First-principles data

SrGe2 (P-3m1), (11-20) surface, 4.1 Å film by RPBE+D3 (remark: doubtful: it includes the strain energy of another functional's geometry) → E_surf 0.71 J/m²
(11-20)-oriented anti-NiAs-type NbN surface, slab thickness = 8.9 Å by DFT-r2SCAN → E_surf 2.83 J/m²
(100)-oriented Tl2FeGeTe4 surface (No. 121), slab thickness = 12.3 Å by DFT-PBE (remark: doubtful: it includes the strain energy of another functional's geometry) → E_surf 0.18 J/m²
vacancy-ordered double perovskite Rb2PdCl6 (Fm-3m), (111) surface, 11.4 Å film by DFT-PBEsol → E_surf 0.08 J/m²
low cristobalite (SiO2), (001) surface, slab thickness = 7.1 Å by DFT-PBE → E_surf 1.90 J/m² [lab value: SiO2 (phase not stated): mean surface energy 0.3 J/m²]
(110)-oriented MgCu surface (No. 99), slab thickness = 6.6 Å by DFT-r2SCAN (remark: doubtful: it includes the strain energy of another functional's geometry) → E_surf 1.06 J/m²
(110)-oriented MoGeSi surface (No. 107), slab thickness = 6.9 Å by PET-OMAD-S (machine-learned potential) → E_surf 1.92 J/m²
(001)-oriented TiGeSi surface (No. 15), slab thickness = 6.5 Å by DFT-PBEsol → E_surf 1.93 J/m²